According to HSE06 ΔSCF on r²SCAN+rVV10 geometries, a C atom (in C6H18N3Zr; bonded to 3 H and N; C-N 1.47 Å; one of 5 alike) of reacted Zr(NMe2)4 (split into C6H18N3Zr (on O and Zr) and C2H6N (on Zr)) on ZrO2(-111) (monoclinic, clean surface) (coverage 0.75 per nm²) (remark: not checked against measurements; other products may be lower) has a C 1s BE shift vs. C bonded to 3 H and N in TDMAZ vapor of -0.25 eV.

According to r²SCAN ΔSCF on r²SCAN+rVV10 geometries, a C atom (bonded to H, 2 C and Zr; one of 5 alike) of intact adsorbed ZrCp(NMe2)3 on bare amorphous InGaZnO4 (coverage 0.86 per nm²) (remark: not checked against measurements; one small patch, and a learned potential made the glass; at best metastable, as a reacted form is lower) has a core-level C 1s binding-energy shift (relative to C bonded to H, 2 C and Zr in gaseous ZrCp(NMe2)3) of 0.91 eV, an initial-state part of the C 1s shift (relative to C bonded to H, 2 C and Zr in gaseous ZrCp(NMe2)3) of 1.70 eV and a final-state (screening) part of the C 1s shift (relative to C bonded to H, 2 C and Zr in gaseous ZrCp(NMe2)3) of -0.79 eV.

According to HSE06 ΔSCF on r²SCAN+rVV10 geometries, a C atom (in C2H6ClSi; bonded to 3 H and Si; one of 2 alike) of reacted SiMe2Cl2 (split into C2H6ClSi (on O) and Cl (with no bond to the surface)) on amorphous Al2O3 with 7.2 OH groups/nm² (coverage 0.90 per nm²) (remark: not checked against measurements; one small patch, and a learned potential made the glass; the surface is metastable, as it has a lower form; other products may be lower) has a core-level C 1s binding-energy shift (relative to C bonded to 3 H and Si in gaseous SiMe2Cl2) of -1.36 eV.

At the RPBE ΔSCF on r²SCAN+rVV10 geometries level, a C atom (in C11H13Hf; bonded to 3 H and Hf, and to Mo of the surface) of reacted HfCp2Me2 (split into C11H13Hf (on Mo) and CH3 (on Mo)) on adsorbate-free Mo(110) (coverage 0.89 per nm²) (remark: not checked against measurements; other products may be lower) shows a core-level C 1s binding-energy shift (relative to C bonded to 3 H and Hf in gaseous HfCp2Me2, after adding the adsorbate-free surface's work function) of -0.48 eV.